DFT results

compound  case  method  remark  base-10 logarithm of the per-site net rate in s⁻¹ at 150 °C, assuming no competing reactions  base-10 logarithm of the per-site net rate in s⁻¹ at 250 °C, assuming no competing reactions  base-10 logarithm of the per-site net rate in s⁻¹ at 350 °C, assuming no competing reactions
bare Mo(110)  reaction SiH2(NEt2)2 → SiH(NEt2)2* + H* (SiH2(NEt2)2 = bis(diethylamino)silane) at a full inhibitor layer of (dimethylamino)trimethylsilane (bound by SiMe3(NMe2) → SiC5H14N* + ½ H2; 2.0 per nm²), 1.54 nm² cell, gas at 10 Pa  transition-state theory on rev-vdW-DF2//r2SCAN+rVV10  not checked against measurements; from a constrained structure, not a true saddle; the inhibitors move aside, over an unknown barrier; the top may be a constrained point on the way into the layer; with estimated vibrations  -6.9  -6.2  -5.6
clean TiN(100) surface  reaction [C3H7O]* + Ru(EtCp)2 → EtCp* + [C3H7O]Ru(EtCp) (Ru(EtCp)2 = bis(ethylcyclopentadienyl)ruthenium) at a full inhibitor layer of isopropanol (bound by iPrOH → C3H7O* + ½ H2; 5.0 per nm²), cell footprint 1.78 nm², gas pressure set to 10 Pa  transition-state theory on rev-vdW-DF2//r2SCAN+rVV10  not checked against measurements; from a constrained structure, not a true saddle; its electronic state is in doubt; the final products' energy is unknown; with estimated vibrations  -101.9  -82.6  -69.5